Simulation summary

BeCuGaTe₃ (Cm)
functional: DFT (PBEsol)
heat of formation: -0.25 eV atom⁻¹

BaZnGa2Ge (I-4m2)
functional: r2SCAN+rVV10
heat of formation: -0.43 eV atom⁻¹

AuAsS (Cm)
functional: rVV10
heat of formation: 0.01 eV atom⁻¹

Cd₂ZnS₃ (P6₃mc)
functional: DFT (PBEsol)
heat of formation: -0.68 eV atom⁻¹

GeSbSe3 (R-3)
functional: MACE-MPA-0+D3(BJ) (machine-learned potential)
heat of formation: -0.26 eV atom⁻¹

Mg4IrPtSi2 (P-6m2)
functional: vdW-DF-cx
remark: doubtful: it includes the strain energy of another functional's geometry
heat of formation: -0.58 eV atom⁻¹

YSH (P-6m2)
functional: DFT (PBEsol)
heat of formation: -1.68 eV atom⁻¹

Cu₂HgSiS₄ (I-42m)
functional: DFT-LDA
heat of formation: -0.52 eV atom⁻¹

PbZn₃Se₂Te₂ (Pm)
functional: AM05
heat of formation: -0.34 eV atom⁻¹

CaMgHfZrN₄ (P2/m)
functional: PET-OMat-S (machine-learned potential)
heat of formation: -1.51 eV atom⁻¹

Hf₂IrCu (Fm-3m)
functional: HSE06 hybrid DFT
heat of formation: -0.63 eV atom⁻¹

LiBa₂CuO₄ (P4/mmm)
functional: r2SCAN+rVV10
heat of formation: -2.08 eV atom⁻¹

Ti₂Tl (I4/mmm)
functional: optB88-vdW
heat of formation: 0.02 eV atom⁻¹

MgZn3S2Te2 (R3m)
functional: r2SCAN+SOC
remark: doubtful: it includes the strain energy of another functional's geometry
heat of formation: -0.88 eV atom⁻¹

Hf₂ZrRh (P4/mmm)
functional: SevenNet-0 (machine-learned potential)
heat of formation: -0.46 eV atom⁻¹

Na2CdZn3AlGaTe8 (P1)
functional: optPBE-vdW
heat of formation: -0.53 eV atom⁻¹